Simulation summary

crystal & method & remark & log₁₀(k_−1/s⁻¹), reverse step, per site with θ = 1 for each reacting adsorbate, T = 300 °C \\
\hline
reaction IrO(MeCp)* → IrO* + (MeCp)* on Ir(100) & harmonic transition-state theory on rev-vdW-DF2 & this method missed its lab check on barriers & -1.0 \\